NaMn3O6 (space group No. 63) / r2SCAN+rVV10 / net magnetic moment: 0.00 μB/atom
La2MgMnO6 (space group No. 148) / r2SCAN+U / formation energy: -3.20 eV/atom